Computed values

Compound, Symmetry, Case, Functional, Remark, Result
Rb2PtCl6, Fm-3m, O on Cl's site, r2SCAN+rVV10 with HSE06 band edges, -, unpaired electron number in the q = +1 state 2; unpaired electron number in the q = 0 state 1; unpaired electron number in the q = -1 state 0.00
MgSn2O3, Pnma, "Sb substituting for Sn, on the 4c site with fractional coordinates (0.36, 0.25, 0.83)", r2SCAN with HSE06 band edges, -, unpaired electron number in the q = +1 state 0.00; unpaired electron number in the q = 0 state 1; unpaired electron number in the q = -1 state 0.00; unpaired electron number in the q = -3 state 0.00
KCuZrS3, Cmcm, H interstitial, r2SCAN with HSE06 band edges, -, unpaired electron number in the q = +1 state 0.00; unpaired electron number in the q = 0 state 1; unpaired electron number in the q = -1 state 0.00
CaGe(BO3)2, R-3, Li substituting for Ca, r2SCAN with HSE06 band edges, further charges may be stable, unpaired electron number in the q = 0 state 1; unpaired electron number in the q = -1 state 0.00
zinc blende beryllium telluride, -, Mn substituting for Be, r2SCAN with HSE06 band edges, -, unpaired electron number in the q = 0 state 5
barium magnesium carbonate, R-3c, F substituting for O, r2SCAN with HSE06 band edges, -, unpaired electron number in the q = +1 state 0.00; unpaired electron number in the q = 0 state 1; unpaired electron number in the q = -1 state 0.00
Ba3TiS5, I4/mcm, interstitial Ba, r2SCAN+rVV10 with HSE06 band edges, further charges may be stable, unpaired electron number in the q = +2 state 0.00; unpaired electron number in the q = +1 state 1
BaAl4O7, Pmn21, "Mg substituting for Al, crystallographic site 4b, atomic coordinates (0.25, 0.18, 0.47)", r2SCAN with HSE06 band edges, -, unpaired electron number in the q = +1 state 0.00; unpaired electron number in the q = 0 state 1; unpaired electron number in the q = -1 state 0.00
K5Y2Si4O13F, P21/m, S on F's site, r2SCAN with HSE06 band edges, -, unpaired electron number in the q = +1 state 2; unpaired electron number in the q = 0 state 1; unpaired electron number in the q = -1 state 0.00
defect chalcopyrite zinc gallium sulfide, -, interstitial S, r2SCAN with HSE06 band edges, -, unpaired electron number in the q = +2 state 0.00; unpaired electron number in the q = +1 state 1; unpaired electron number in the q = 0 state 0.00; unpaired electron number in the q = -2 state 0.00
Ca5Ge3O11, P-1, "Li substituting for Ca, 2i site at (0.07, 0.45, 0.75)", r2SCAN with HSE06 band edges, -, unpaired electron number in the q = +1 state 0.00; unpaired electron number in the q = 0 state 1; unpaired electron number in the q = -1 state 0.00
AgAuO2, P21/c, Ag-on-Au antisite defect, r2SCAN with HSE06 band edges, further charges may be stable, unpaired electron number in the q = 0 state 0.00; unpaired electron number in the q = -1 state 1